Si(100)-(2×1), with one F on each dimer atom, one impact of a neutral 25 eV H atom, incident along the normal, on a line that passes 1.31 Å from Si 2.5 Å below the top and 0.63 Å from Si 3.9 Å below the top, slab at 0 K, at the moment of the greatest force on the projectile
functional: r²SCAN molecular dynamics
remark: one trajectory, not a mean
force on the bombarding species: 76.7 eV/Å
distance r from the incident particle to the nearest Si atom: 0.76 angstrom
vertical distance of the projectile below the host's top atom (negative above it): 6.18 angstrom
projectile kinetic energy: 4.56 eV

bare Pt(111), one impact of a neutral 6.8 eV Xe atom, incident at 45° from the normal, on a line that passes 1.61 Å from Pt at the top and 0.84 Å from Pt at the top, slab at 0 K, at the moment of the greatest force on the projectile
functional: r²SCAN molecular dynamics
remark: one trajectory, not a mean
force on the bombarding species: 10.3 eV/Å
distance r from the incident particle to the nearest Pt atom: 2.19 angstrom
vertical distance of the projectile below the host's top atom (negative above it): -2.10 angstrom
projectile kinetic energy: 4.05 eV